First-principles data

GaLiSSe [I212121] / PBEsol / mean electron mass: 0.28 electron masses
Cd3PbTe4 [Cm] / r²SCAN / mean electron mass: 0.25 electron masses
SnSr2 [Fm-3m] / LDA / mean electron mass: 0.52 electron masses
Cu2LiS4Sb [I-4] / r²SCAN (remark: doubtful) / mean electron mass: 0.39 electron masses
GaInSSe2 [Cc] / r²SCAN+D4 / mean electron mass: 0.26 electron masses
Zn6Te5O [P31m] / r²SCAN / mean electron mass: 0.11 electron masses
BrF3N4Th4 [I4mm] / r²SCAN / mean electron mass: 0.92 electron masses
ordered Mo0.5W0.5Se3 [P4/n] / MS0 / mean electron mass: 0.95 electron masses
BiO5V [C2/c] / rSCAN / mean electron mass: 1.36 electron masses
AgAl2LiSe3Te [P1] / MN15-L / mean electron mass: 0.32 electron masses
AsHgKSr [F-43m] / PBEsol / mean electron mass: 0.18 electron masses
ScPO4 [Cmmm] / AK13 / mean electron mass: 0.67 electron masses
AsBa4Cl5 [Immm] / mTASK / mean electron mass: 0.58 electron masses
F6KNaSn [P312] / HSE06 / mean electron mass: 0.70 electron masses
AgLiHgSiTe4 [I-4] / mBJ / mean electron mass: 0.17 electron masses
In2N6Sc3Y [P-3m1] / PBEsol / mean electron mass: 0.48 electron masses